Calculated properties

Within WC, Hf3VO8 (space group Pmm2, #25) is found to have a calculated band gap of 0.00 eV.

C (space group Fd-3m) (+3.6% shear strain between [110] and [001]) was studied in GW (G₀W₀@PBE), where its calculated band gap equals 5.33 eV. As measured, unstrained C (diamond, Fd-3m) has a band gap of 5.5 eV (298 K).

Within HSE06@PBE, ordered ZnSn0.5Ge0.5O3 (space group R3, #146) is found to have a calculated band gap of 3.98 eV.

Within PBEsol, InBSb2 (space group P-4m2, #115) (+3% uniaxial strain along [001]) is found to have a calculated band gap of 0.00 eV.